Computed values

Ag3InAl2Se6 (I-4) / PET-MAD-S 1.6 (machine-learned potential) / lowest zone-center optical phonon frequency (negative if imaginary) 27.56 1/cm